First-principles data

- amorphous GeSe, reaction Ge-Ge + HCl → Ge-Cl + H-Ge of one molecule with one Ge-Ge bond, at one 2.47 Å bond picked as typical, with the attacked Ge bonded to 2 Se and 2 Ge, and the leaving Ge to 2 Se and 2 Ge at angles of 91°, 102° and 151° to the bond: r²SCAN on r²SCAN+rVV10 geometries (remark: the same calculation in r2SCAN+rVV10 missed its lab check on reaction energies; a learned potential made the glass) reaction energy (from the free gas and the empty glass, negative if favourable) 1.63 eV
- surface reaction Ir(CH3C(O)CHC(CH2)O)_ads → Ir_ads + CH3C(O)CHC(CH2)O_ads on Ir(100): optB88-vdW//rev-vdW-DF2 (remark: this method puts whole depositions too far uphill) reaction energy (each species adsorbed separately) 0.08 eV
- on-surface decomposition of Al(N(CH3)2)3Cl* to Al(N(CH3)2)3* and Cl* on Al/Cu-terminated η2-CuAl(001) (b < c < a convention): RPBE//rev-vdW-DF2 (remark: this method puts whole depositions too far uphill) reaction energy (each species adsorbed separately) -0.23 eV
- reaction Hf(N(CH3)2)4(NH2)* → Hf(N(CH3)2)4(NH)* + H* on Hf/N-terminated HfN(100): RPBE//rev-vdW-DF2 (remark: this method puts whole depositions too far uphill) reaction energy (each species adsorbed separately) -0.71 eV
- reaction Al(iPr-amd)(CH3)2* → Al(CH3)2* + iPr-amd* on Co(0001), iPr-amd: N,N'-diisopropylacetamidinate: rev-vdW-DF2 (remark: this method puts whole depositions too far uphill) reaction energy (each species adsorbed separately) -0.13 eV
- reaction Zr(MeCp)2* → Zr(cyclo[C(CH3)CHCCHCH])(MeCp)* + H* on Al-terminated D023-ZrAl3(110): RPBE//rev-vdW-DF2 (remark: this method puts whole depositions too far uphill; an adsorbate's ring lies on the surface, and has nearly left its metal) reaction energy (each species adsorbed separately) -0.37 eV
- Ge(111)-2×2 adatom surface, otherwise clean, reaction I* + H* → HI(g) (recombinative desorption) at an adatom and the nearest rest atom (Ge-I and Sn-H), 1.66 nm² simulation cell: rev-vdW-DF2//r²SCAN+rVV10 (remark: not checked against measurements) reaction energy (to the separated products) 1.01 eV, reaction energy (to the adsorbed products, before desorption) 0.70 eV, desorption energy of the gaseous product 0.31 eV
- MoH2* + H* -> MoH* + H2* step on the Si-terminated Mo5Si3(110) slab: RPBE//rev-vdW-DF2 (remark: this method puts whole depositions too far uphill) reaction energy (each species adsorbed separately) 0.78 eV
- hydroxylated monoclinic ZrO2(-111) with 2.3 terminal OH, 2.3 bridging OH and 2.3 H2O per nm², reaction O-H* + ZnEt2 → O-ZnEt* + C2H6 (first ligand exchange), 1.33 nm² simulation cell: RPBE//r²SCAN+rVV10 (remark: not checked against measurements; other bonds change too) reaction energy (from the separated reactants to the separated products) -0.28 eV, reaction energy (from the separated reactants to the adsorbed products, before desorption) 0.00 eV, desorption energy of the gaseous product -0.28 eV
- Ge(100)-(2×1) passivated with one Br per dimer atom (two per dimer), etch step (*Ge)GeBr3 + F(g) → *Ge• + GeBr3F(g) (F• breaking the last Ge-Ge back bond; once the site has reacted with 2 Br2), in-plane supercell area: 1.28 nm2: r²SCAN+rVV10 (remark: not checked against measurements; includes the strain of a crowded layer; other bonds change too) reaction energy (from the separated reactants to the separated products) -5.24 eV, reaction energy (from the separated reactants to the adsorbed products, before desorption) -5.65 eV, desorption energy of the gaseous product 0.41 eV
- dissociation of SiH2Cl2* into SiH2Cl* and Cl* on the Si-terminated (112) surface of tetragonal WSi2 precovered with 14.5 Si/nm², periodic surface cell of 1.24 square nanometres: RPBE//rev-vdW-DF2 (remark: not checked against measurements; the surface itself rearranges; the layer rearranges into a lower form than its reference; an adsorbed state may be short-lived; the search may have missed a lower arrangement of the layer) reaction energy (each species adsorbed separately) -1.21 eV
- the reaction Rh(CH2CHCH2)* → Rh* + CH2CHCH2* on Rh(100): rev-vdW-DF2 (remark: this method puts whole depositions too far uphill) reaction energy (each species adsorbed separately) -0.09 eV